Calculated properties

When AlIn7 (Fm-3m) is calculated with r2SCAN, the cell length a is 9.292 Å, the D_calc is 6.877 g/cm3 and the average nearest-neighbor distance is 3.285 Å.
We ran r2SCAN on Cd2Si2P3As (C2) and found that its average nearest-neighbor distance around Cd (CN = 4) is 2.588 Å.